DFT results

The Al vacancy in AlSb<sub>3</sub>Sr<sub>3</sub> (Cmce, #64) was studied in r2SCAN+rVV10 with HSE06 band edges (remark: further charges may be stable), where its no. of unpaired e⁻ (charge +1) equals 0.00, its no. of unpaired e⁻ (charge -1) equals 2, its no. of unpaired e⁻ (charge -2) equals 1 and its no. of unpaired e⁻ (charge -3) equals 0.00. Within r2SCAN+rVV10 with HSE06 band edges, Sb on Sn's site in Cu2MgSnTe4 (I-4) is found to have a no. of unpaired e⁻ (charge +1) of 0.00 and a no. of unpaired e⁻ (charge 0) of 1. Within r2SCAN with HSE06 band edges, a B atom occupying a Ta lattice site in B-O<sub>5</sub>Ta<sub>2</sub> is found to have a no. of unpaired e⁻ (charge +4) of 0.00, a no. of unpaired e⁻ (charge +3) of 1, a no. of unpaired e⁻ (charge +2) of 0.00, a no. of unpaired e⁻ (charge +1) of 1, a no. of unpaired e⁻ (charge 0) of 0.00 and a no. of unpaired e⁻ (charge -2) of 0.00. A Sn interstitial in In<sub>2</sub>O<sub>5</sub>Sn (Cmcm, #63) was studied in r2SCAN with HSE06 band edges, where its no. of unpaired e⁻ (charge +4) equals 0.00, its no. of unpaired e⁻ (charge +3) equals 1 and its no. of unpaired e⁻ (charge +2) equals 0.00. Within r2SCAN+rVV10 with HSE06 band edges, an O interstitial in O<sub>3</sub>TeTl<sub>2</sub> (P2<sub>1</sub>/c, #14) (remark: further charges may be stable) is found to have a no. of unpaired e⁻ (charge +2) of 0.00, a no. of unpaired e⁻ (charge 0) of 0.00, a no. of unpaired e⁻ (charge -1) of 1 and a no. of unpaired e⁻ (charge -2) of 0.00. Within r2SCAN with HSE06 band edges, a N atom occupying an O lattice site in minrecordite C<sub>2</sub>CaO<sub>6</sub>Zn (remark: further charges may be stable) is found to have a no. of unpaired e⁻ (charge 0) of 1 and a no. of unpaired e⁻ (charge -1) of 0.00. Within r2SCAN with HSE06 band edges, a S atom occupying an O lattice site in rutile O<sub>2</sub>Sn (P4<sub>2</sub>/mnm, #136) is found to have a no. of unpaired e⁻ (charge +1) of 1 and a no. of unpaired e⁻ (charge 0) of 0.00. P vacancy in ZnAlPSe (R3m) was studied in r2SCAN with HSE06 band edges (remark: further charges may be stable), where its no. of unpaired e⁻ (charge +3) equals 0.00, its no. of unpaired e⁻ (charge +1) equals 0.00, its no. of unpaired e⁻ (charge 0) equals 1, its no. of unpaired e⁻ (charge -1) equals 0.00, its no. of unpaired e⁻ (charge -2) equals 1 and its no. of unpaired e⁻ (charge -3) equals 0.00. Within r2SCAN with HSE06 band edges, a P atom occupying a Si lattice site in beta-FeSi<sub>2</sub> (at (x, y, z) = (0.13, 0.23, 0.45), Wyckoff 16g) (remark: further charges may be stable) is found to have a no. of unpaired e⁻ (charge +1) of 0.00 and a no. of unpaired e⁻ (charge 0) of 1. Within r2SCAN with HSE06 band edges, a Cr atom occupying a Sn lattice site in O<sub>20</sub>Sn<sub>7</sub>Ti<sub>3</sub> (Cmmm, #65) (at fractional coordinates (0, 0.5, 0.1), position 4l) is found to have a no. of unpaired e⁻ (charge +2) of 0.00, a no. of unpaired e⁻ (charge +1) of 1, a no. of unpaired e⁻ (charge 0) of 2 and a no. of unpaired e⁻ (charge -1) of 3. Within r2SCAN with HSE06 band edges, Co on Mo's site in Y2Mo4O15 (P21/c) (site 4e at 0.12 0.1 0.16) is found to have a no. of unpaired e⁻ (charge +2) of 5, a no. of unpaired e⁻ (charge 0) of 3, a no. of unpaired e⁻ (charge -1) of 4, a no. of unpaired e⁻ (charge -2) of 5 and a no. of unpaired e⁻ (charge -3) of 4. The Ge vacancy in chalcopyrite GeP<sub>2</sub>Zn (I-42d, #122) was studied in r2SCAN with HSE06 band edges (remark: further charges may be stable), where its no. of unpaired e⁻ (charge +2) equals 0.00, its no. of unpaired e⁻ (charge +1) equals 1, its no. of unpaired e⁻ (charge 0) equals 0.00, its no. of unpaired e⁻ (charge -3) equals 1 and its no. of unpaired e⁻ (charge -4) equals 0.00. Within r2SCAN with HSE06 band edges, the Ag vacancy in Ag<sub>2</sub>MgS<sub>4</sub>Sn (I-4, #82) (2c site (0, 0.5, 0.25)) (remark: further charges may be stable) is found to have a no. of unpaired e⁻ (charge 0) of 1 and a no. of unpaired e⁻ (charge -1) of 0.00. A Sb atom occupying a Se lattice site in GeLiSe<sub>2</sub> (P-1, #2) (on the 2i (0.29, 0.78, 0.4) site) was studied in r2SCAN with HSE06 band edges (remark: further charges may be stable), where its no. of unpaired e⁻ (charge 0) equals 1 and its no. of unpaired e⁻ (charge -1) equals 0.00. Within r2SCAN with HSE06 band edges, the Ta vacancy in N<sub>3</sub>TaZn<sub>2</sub> (Cmc2<sub>1</sub>, #36) (remark: further charges may be stable) is found to have a no. of unpaired e⁻ (charge +1) of 0.00, a no. of unpaired e⁻ (charge 0) of 1, a no. of unpaired e⁻ (charge -1) of 0.00, a no. of unpaired e⁻ (charge -3) of 2 and a no. of unpaired e⁻ (charge -4) of 1. Within r2SCAN+rVV10 with HSE06 band edges, a Fe atom occupying an In lattice site in BiInSe<sub>3</sub> (R3m, #160) is found to have a no. of unpaired e⁻ (charge 0) of 5 and a no. of unpaired e⁻ (charge -1) of 4. A Ni atom occupying an As lattice site in alpha-As<sub>2</sub>Te<sub>3</sub> (on the 4i (0.29, 0, 0.86) site) was studied in r2SCAN+rVV10 with HSE06 band edges, where its no. of unpaired e⁻ (charge +1) equals 0.00, its no. of unpaired e⁻ (charge 0) equals 1 and its no. of unpaired e⁻ (charge -1) equals 2. A Cr atom occupying a Mg lattice site in CdMgSe<sub>4</sub>Zn<sub>2</sub> (I-42m, #121) was studied in r2SCAN+rVV10 with HSE06 band edges, where its no. of unpaired e⁻ (charge +2) equals 2, its no. of unpaired e⁻ (charge +1) equals 3, its no. of unpaired e⁻ (charge 0) equals 4 and its no. of unpaired e⁻ (charge -1) equals 5. O vacancy in Ba(NO3)Cl (Pnma) (site 8d at 0.07 0.55 0.35) was studied in r2SCAN with HSE06 band edges (remark: further charges may be stable), where its no. of unpaired e⁻ (charge +2) equals 0.00, its no. of unpaired e⁻ (charge +1) equals 1 and its no. of unpaired e⁻ (charge 0) equals 0.00. S on F's site in NbOF3 (Cmcm) (site 8g at 0.22 0.29 0.25) was studied in r2SCAN+rVV10 with HSE06 band edges (remark: further charges may be stable), where its no. of unpaired e⁻ (charge +3) equals 0.00, its no. of unpaired e⁻ (charge +2) equals 1, its no. of unpaired e⁻ (charge 0) equals 1 and its no. of unpaired e⁻ (charge -1) equals 0.00. The Cd vacancy in α-CdP<sub>2</sub> was studied in r2SCAN with HSE06 band edges (remark: further charges may be stable), where its no. of unpaired e⁻ (charge 0) equals 0.00, its no. of unpaired e⁻ (charge -1) equals 1 and its no. of unpaired e⁻ (charge -2) equals 0.00. Within r2SCAN with HSE06 band edges, a Fe atom occupying an Y lattice site in S<sub>3</sub>Y<sub>2</sub> (Pnma, #62) (4c site (0.01, 0.25, 0.19)) is found to have a no. of unpaired e⁻ (charge +2) of 3, a no. of unpaired e⁻ (charge 0) of 5 and a no. of unpaired e⁻ (charge -1) of 4. A Re atom occupying a B lattice site in h-BN was studied in r2SCAN+rVV10 with HSE06 band edges, where its no. of unpaired e⁻ (charge +2) equals 2, its no. of unpaired e⁻ (charge +1) equals 1, its no. of unpaired e⁻ (charge 0) equals 0.00, its no. of unpaired e⁻ (charge -1) equals 1 and its no. of unpaired e⁻ (charge -3) equals 1. La on the Na site in Ga<sub>4</sub>LaNaS<sub>8</sub> (Fddd, #70) was studied in r2SCAN with HSE06 band edges (remark: further charges may be stable), where its no. of unpaired e⁻ (charge +2) equals 0.00 and its no. of unpaired e⁻ (charge +1) equals 1. Within r2SCAN with HSE06 band edges, a S atom occupying an O lattice site in C<sub>2</sub>LiO<sub>2</sub> (C2/m, #12) (Wyckoff position 4h (0, 0.26, 0.5)) is found to have a no. of unpaired e⁻ (charge +1) of 1 and a no. of unpaired e⁻ (charge 0) of 0.00. An Al atom occupying a Be lattice site in BeNa<sub>2</sub>O<sub>4</sub>Si (P2<sub>1</sub>/c, #14) was studied in r2SCAN with HSE06 band edges (remark: further charges may be stable), where its no. of unpaired e⁻ (charge +1) equals 0.00 and its no. of unpaired e⁻ (charge 0) equals 1. Within r2SCAN with HSE06 band edges, a Cr atom occupying a Ca lattice site in Ba<sub>3</sub>Ca<sub>2</sub>N<sub>6</sub>Si<sub>2</sub> (C2/c, #15) (remark: further charges may be stable) is found to have a no. of unpaired e⁻ (charge +3) of 1, a no. of unpaired e⁻ (charge +2) of 2, a no. of unpaired e⁻ (charge +1) of 3, a no. of unpaired e⁻ (charge 0) of 4 and a no. of unpaired e⁻ (charge -1) of 5. Si on Al's site in Al4TiO8 (C2/m) (site 4i at 0.46 0 0.29) was studied in r2SCAN with HSE06 band edges (remark: further charges may be stable; Its formation energy is below zero at every Fermi level, so either the crystal takes up this defect in bulk, or a competing phase that would limit it isn't listed), where its no. of unpaired e⁻ (charge +1) equals 0.00 and its no. of unpaired e⁻ (charge 0) equals 1. Within r2SCAN+rVV10 with HSE06 band edges, a F atom occupying a S lattice site in PaRbS<sub>3</sub> (Pm-3m, #221) is found to have a no. of unpaired e⁻ (charge +1) of 0.00 and a no. of unpaired e⁻ (charge 0) of 1. Within r2SCAN with HSE06 band edges, the Ga vacancy in AlGaS<sub>4</sub>Sr (P4/nbm, #125) (remark: further charges may be stable) is found to have a no. of unpaired e⁻ (charge +3) of 0.00, a no. of unpaired e⁻ (charge +1) of 0.00, a no. of unpaired e⁻ (charge -1) of 0.00, a no. of unpaired e⁻ (charge -2) of 1 and a no. of unpaired e⁻ (charge -3) of 0.00. Within r2SCAN with HSE06 band edges, the Si vacancy in Al<sub>2</sub>CaO<sub>6</sub>Si (Cc, #9) (remark: further charges may be stable) is found to have a no. of unpaired e⁻ (charge +2) of 0.00, a no. of unpaired e⁻ (charge +1) of 1, a no. of unpaired e⁻ (charge 0) of 2, a no. of unpaired e⁻ (charge -1) of 1, a no. of unpaired e⁻ (charge -2) of 2 and a no. of unpaired e⁻ (charge -3) of 1. Within r2SCAN+rVV10 with HSE06 band edges, Se on the As site in AsBa<sub>2</sub>BrSe<sub>3</sub> (Pnma, #62) (remark: further charges may be stable) is found to have a no. of unpaired e⁻ (charge +1) of 0.00, a no. of unpaired e⁻ (charge 0) of 1, a no. of unpaired e⁻ (charge -1) of 0.00 and a no. of unpaired e⁻ (charge -3) of 0.00.